DFT results

LaB6 (Pm-3m), (1 1 0) facet by r2SCAN → surface energy σ 1.97 J m-2
Rb2Cd2O3 (P21/c), (0 1 1) facet by r2SCAN → surface energy σ 0.49 J m-2
BeCdSn2As4 (I-42m), (103) surface by r2SCAN+rVV10 → surface energy σ 0.90 J m-2
YMn8Fe4 (Cm), (110) surface by r2SCAN → surface energy σ 1.90 J m-2